Calculated properties

When HfZrTi₂Se₈ (hafnium zirconium titanium selenide) in Pmm2 (+2% biaxial strain in the (001) plane) is calculated with GFN1-xTB (tight binding), the volume is 24.5 Å³ per atom.

When the Nb-Al compound NbAl in P4/mmm is calculated with r²SCAN, the volume is 16.7 Å³ per atom.